DFT results

Compound; Space group; Theory; Unscreened plasma frequency [eV]; ⟨v_F²⟩^(1/2) [×10⁶ m/s]; sum of the spin-up and spin-down DOS at the Fermi energy [per eV per atom]; Electron-phonon coupling strength; Transport e-ph coupling strength (λtr); Energy below which phonons contribute 50% of the transport coupling constant λtr [meV]
Tb4PtGa12; Im-3m; r2SCAN; 3.5; 0.67; 0.20; 0.29; 0.29; 14